First-principles data

With r2SCAN, we obtain for rhombohedral Rh4SbSc3 (R-3m) a density of states at the Fermi level with spin-orbit coupling of 0.66 per eV per atom. With r2SCAN, we obtain for Pd8AgSn2 (Immm) a density of states at the Fermi level with spin-orbit coupling of 0.33 per eV per atom. With r2SCAN, we obtain for tetragonal MgNi4Sn3Sr2 (P-4m2) a density of states at the Fermi level with spin-orbit coupling of 0.65 per eV per atom. With r2SCAN, we obtain for tetragonal FeGa2Ir3 (P4/mmm) a density of states at the Fermi level with spin-orbit coupling of 0.26 per eV per atom.